{"formula": "wurtzite GaN with B on 25% of the cation sites", "case": "stress-free, one quasi-random Ga36B12N48 cell", "xc": "PBEsol", "remark": "not checked against measurements", "lattice constant a [Å]": 3.022, "lattice constant c [Å]": 4.969}
{"formula": "the aqueous equilibrium [MnF2(H2O)4]⁺ + F⁻ ⇌ [MnF3(H2O)3] + H2O", "xc": "ωB97M-V/SMD//B3LYP-D4 with no outer waters", "remark": "this method missed its lab check; the method's mean absolute error on like measurements is 8.1 log units", "log10 of the binding constant at 25 °C": 17.9, "standard Gibbs energy of reaction at 25 °C [kJ/mol]": -102.1}
{"formula": "pseudomorphic Pt/Au(110)", "xc": "PBEsol", "remark": "the same calculation in r2SCAN+rVV10 missed its lab check on wetting; two layers have merged into one denser, buckled layer", "energy per atom to add monolayer 2 from the unstrained bulk metal [eV]": 0.00, "energy per atom to add monolayer 3 from the unstrained bulk metal [eV]": 0.16}
{"formula": "amorphous Ta2O5 with 4.7 OH/nm²", "case": "H2O adsorbed on a full inhibitor layer of (dimethylamino)trimethylsilane (bound by SiMe3(NMe2) + H* → SiC3H9* + C2H7N; 3.9 per nm²), 1.27 nm² surface unit cell", "xc": "transition-state theory on optB88-vdW//r²SCAN+rVV10", "remark": "r2SCAN+rVV10 missed its lab check on layers' densities and losses; one patch of a glass that a learned potential made; the slab has a lower form", "Arrhenius activation energy of molecular desorption (250 °C) [eV]": 0.63, "log10 of the rate constant of molecular desorption in s⁻¹ (150 °C)": 9.0, "log10 of the rate constant of molecular desorption in s⁻¹ (250 °C)": 10.4, "log10 of the rate constant of molecular desorption in s⁻¹ (350 °C)": 11.4, "log10 of the rate constant of molecular desorption in s⁻¹ (450 °C)": 12.0}
{"formula": "a 5-layer stack of MoS2 in AbA BaB CbC BcB CbC stacking", "case": "sites lettered from the bottom, anions in capitals", "xc": "r²SCAN+rVV10", "remark": "not checked against measurements", "valence band maximum relative to the vacuum above (at Γ) [eV]": -5.502, "share of the valence band maximum on layer 1 from the bottom [%]": 10, "share of the valence band maximum on layer 2 from the bottom [%]": 38, "share of the valence band maximum on layer 3 from the bottom [%]": 35, "share of the valence band maximum on layer 4 from the bottom [%]": 15, "share of the valence band maximum on layer 5 from the bottom [%]": 2}
{"formula": "polar orthorhombic (Pca21) HfO2 with Ce on 12.5% of the cation sites", "case": "stress-free, one quasi-random Hf28Ce4O64 cell, uniform polarization reversal with oxygen crossing the cation planes, through Pbcm", "xc": "PBEsol", "remark": "the same calculation in r2SCAN+rVV10 missed its lab check; real films switch at far lower fields", "intrinsic coercive field from the path's steepest slope (forward) [MV/cm]": 16.6, "intrinsic coercive field from the path's steepest slope (backward) [MV/cm]": 16.6}
{"formula": "amorphous InGaZnO4 with 6.9 OH groups/nm²", "case": "surface O atom (bonded to H, Zn and Ga; donating an H bond to Br; 0.5 Å below the adsorbate-free surface's top heavy atom) beside reacted HBr (split into Br (on Ga) and H (on O)), adsorbate coverage of 0.86 per nm²", "xc": "HSE06 ΔSCF on r²SCAN+rVV10 geometries", "remark": "its lab check passed, but had no case like this; one small patch, and a learned potential made the glass; the surface is metastable, as it has a lower form; other products may be lower", "core-level O 1s binding energy (from the vacuum level of the adsorbate-free surface, calibrated to one measured line) [eV]": 536.54, "core-level O 1s binding-energy shift (relative to the substrate's own line) [eV]": 2.00}
{"formula": "pristine TiN (100) facet", "case": "C atom (bonded to 2 H and C, and to Ti of the surface; one of 2 alike) of intact adsorbed C2H4, adsorbate coverage of 0.86 per nm²", "xc": "r²SCAN on r²SCAN+rVV10 geometries", "Bader charge of C (ground state) [e]": -0.11, "Bader charge of C (with the core hole, counting its charge) [e]": -1.28, "adsorbate's gain of Bader electrons with the core hole (which overstates the charge transfer)": 0.91}